Computed values

r2SCAN+U shifted to the HSE06 gap predicts that Rb3WF7 [P4/mbm] has a long-wavelength index of refraction of 1.52, an optical permittivity ε_opt of 2.31, a real part of the complex refractive index at 589 nm of 1.53, a long-wavelength Δn of 0.004, a birefringence at 589 nm of 0.004 and a direct absorption onset at α = 1 μm⁻¹ of 5.87 eV.

r2SCAN+rVV10 gives KNaIn2Br8 [I-4m2] an energy offset between the first and second valence bands of 0.00 eV.

r2SCAN gives La8Si5Sb [I-4] a shortest La–Si bond length of 3.05 Å and a shortest La–Sb bond length of 3.21 Å.

r2SCAN predicts that In6Ga5Sn [C2/m] has an optical dielectric constant (real part, 633 nm) of -37 and an ε2 at 633 nm of 27.

r2SCAN+rVV10 predicts that K2TlGaI4 [P2/m] has an energy offset between the first and second valence bands of 0.03 eV.

r2SCAN predicts that TiPt3Ga [C2/c] has a ρλ along the worst axis of 33.7 ×10⁻¹⁶ Ω m².

r2SCAN predicts that Ca3AuZn3 [C2/m] has an optical absorption per unit volume of a small spherical particle in water between 400 and 700 nm of 32 μm²/μm³ and an optical absorption per unit volume of a small spherical particle in water between 700 and 1350 nm of 4.3 μm²/μm³.

r2SCAN predicts that Ba3La2Ti2Nb2O15 [P-3m1] has a Vzz(La) of -7.15 ×10²¹ V/m², an asymmetry parameter η of the La EFG tensor of 0.00, a magnitude of the La quadrupole coupling constant of 35.6 MHz, a position of the highest-frequency peak in the lanthanum NQR spectrum of 7.63 MHz, a Vzz(Ti) of 0.77 ×10²¹ V/m² and an asymmetry parameter η of the Ti EFG tensor of 0.00.

r2SCAN gives MnPt3 [P63/mmc] (remark: metallic, and in good metals electrons carry most of the heat) a B/G of 3.00, a P-wave velocity VP of 4.24 km s⁻¹, a shear-wave speed cs of 2.04 km s⁻¹, a mean sound velocity vm of 2.29 km s⁻¹, a Debye characteristic temperature of 276 K and a κ_min of 0.76 W m⁻¹ K⁻¹.

r2SCAN gives YRh3Ge2 [P6_3/mmc] a computed bandgap of 0.00 eV.

r2SCAN gives BiFeSe [P21/c] a magnitude of the Fe spin magnetic moment with spin-orbit coupling of 2.77 μB.

r2SCAN gives Ca(BF4)F [C2/c] a volume per atom of 15.3 A^3/atom.